Calculated properties

| formula | symmetry | case | functional | ionization potential [eV] |
|---|---|---|---|---|
| LuBiO$_{3}$ (100) | Pnma, orthorhombic | terminated by 2 O, with BiO, 2 Lu, BiO, 2 O, 2 O and BiO beneath, from the bulk band edges | DFT-HSE06 | 6.42 |